Crystal	Case	Method	Remark	Result
saddle point for the gas-phase WBr2F3 + HF → WBrF4 + HBr protonolysis reaction	doublet PES	ωB97X-D3(BJ)	-	length of the forming H–Br bond 1.60 Å; forming-bond H-Br Mayer BO 0.64
monoclinic hafnia	Sc–Nb defect pair (ScHf–NbHf), charge +1, spin 1/2, about C1 symmetry, nucleus: Hf with 7 O at 2.03 to 2.23 Å, 2.15 Å from the atom with the most spin	DD-PBE0 on HSE06 geometries	-	Voronoi spin population of the atom -0.012 electrons
amorphous In-Zn-O with In:Zn = 5:1	Zn atom (bonded to 4 O at 1.94 to 2.07 Å), melt-quench model no. 3, without defects	r²SCAN	such values missed their lab check; a learned potential made the glass	⁶⁷Zn C_Q -14.0 MHz; quadrupolar asymmetry parameter η_Q 0.62
β-Si3N4(0001) terminated with 6.0 NH2 and 6.0 NH groups per nm²	reaction N-SiH(NMe2)2* + N → N-SiH(NMe2)(NMeCH2)* + NH (hydrogen abstraction by a radical; following N-H* + SiH(NMe2)3 → N-SiH(NMe2)2* + HNMe2; the grafted Si is bonded to one NH of the surface), periodic cell with a 1.50 nm² cross section	rev-vdW-DF2//r2SCAN+rVV10	not checked against measurements	intrinsic activation energy (adsorbed state to transition state) 0.41 eV; transition state energy E_TS referenced to the non-interacting reactants 0.15 eV; reverse barrier height measured from the adsorbed product state 0.20 eV; effective activation barrier E_eff (maximum height of any state above any preceding state, desorption included) 0.59 eV
antipolar orthorhombic (Pbca) Hf0.5Zr0.5O2 doped with 12.5 cat.% Ce	film constrained in plane to the (111) net of the polar phase, biaxially strained by +2%, own lowest-energy orientation, alloy modeled by one Hf14Zr14Ce4O64 SQS	HSE06 on r2SCAN+rVV10 geometries	not checked against measurements	relative energy (polar Pca2_1 film = 0) 10.7 meV per formula unit
diffusion of the interstitial C along the Σ3 (112)[1-10] symmetric tilt grain boundary in L12 Al3Sc	-	PBEsol	not checked against measurements	segregation energy of the defect from the Al3Sc lattice interior (negative = trapped at the boundary) -0.71 eV
the reaction MoF6(g) + 2 NH3(g) → MoN(s) + 1/2 N2(g) + 6 HF(g)	-	optB88-vdW//rev-vdW-DF2	this method missed its lab check, putting depositions too far uphill	reaction energy (electronic) 2.27 eV; thermodynamic driving force as ΔG of reaction at 200 °C, each gas at 1 bar -0.20 eV; thermodynamic driving force as ΔG of reaction at 300 °C, each gas at 1 bar -0.67 eV; thermodynamic driving force as ΔG of reaction at 400 °C, each gas at 1 bar -1.14 eV
Ge at the (20-21)[1-210] symmetric tilt grain boundary in hcp Ru	substituting on the most open Ru site, one solute atom per 0.72 nm²	r²SCAN	this method missed its lab check	solute segregation energy, referenced to a substitutional site in bulk Ru (negative values favour segregation) -0.59 eV